La3P2S (space group Immm, no. 71) | GGA-PBEsol | density of states within about 0.2 eV of the Fermi level 0.291 states/eV per atom | shear modulus (Hill average) 47.28 GPa | Young's modulus (Hill average) 119.1 GPa | Poisson's ratio (Hill average) 0.259 | longitudinal speed of sound in a polycrystal 5.171 km/s | transverse speed of sound in a polycrystal 2.948 km/s
Au2Cd3 (space group P-3m1, no. 164) | r²SCAN | density of states within about 0.2 eV of the Fermi level 0.327 states/eV per atom
Ti2Nb2Ru (space group R-3m, no. 166) | r2SCAN+rVV10 | density of states within about 0.2 eV of the Fermi level 1.098 states/eV per atom
BaInCu2 (space group R3m, no. 160) | HSE06 | density of states within about 0.2 eV of the Fermi level 0.493 states/eV per atom | mean Fermi velocity 5.762 10⁵ m/s | elastic constant C11 73.26 GPa | elastic constant C12 28.89 GPa | elastic constant C13 22.02 GPa | elastic constant C33 65.15 GPa
YTiN2 (space group R-3m, no. 166) | r2SCAN+SOC | density of states within about 0.2 eV of the Fermi level 0.324 states/eV per atom | mean Fermi velocity 5.823 10⁵ m/s
Ag3Cu (space group P63/mmc, no. 194) | HSE06 | density of states within about 0.2 eV of the Fermi level 0.256 states/eV per atom
SrMg2InSn (space group I4mm, no. 107), +1.8% shear strain between [110] and [001] | optB88-vdW | density of states within about 0.2 eV of the Fermi level 0.264 states/eV per atom | energy relative to the unstrained cell 0.808 meV/atom | shear stress 0.502 GPa
kotulskite (PdTe) (space group P63/mmc, no. 194), -0.75% uniaxial strain along [0001] | GGA-PBEsol | density of states within about 0.2 eV of the Fermi level 0.507 states/eV per atom | energy relative to the unstrained cell 0.419 meV/atom | uniaxial stress, positive in tension -0.916 GPa
In2BiTe (space group R-3m, no. 166) | optB86b-vdW | density of states within about 0.2 eV of the Fermi level 0.411 states/eV per atom | mean Fermi velocity 9.204 10⁵ m/s
La3Ag (space group P4/mmm, no. 123), on the lattice of La3Cu | r2SCAN+D4 | density of states within about 0.2 eV of the Fermi level 1.171 states/eV per atom | mean Fermi velocity 3.679 10⁵ m/s
TaRuIrCo (space group Pmmm, no. 47) | r²SCAN | density of states within about 0.2 eV of the Fermi level 0.790 states/eV per atom | mean Fermi velocity 4.074 10⁵ m/s
CuAl3 (space group C2/m, no. 12) | HSE06 | density of states within about 0.2 eV of the Fermi level 0.294 states/eV per atom | mean Fermi velocity 12.65 10⁵ m/s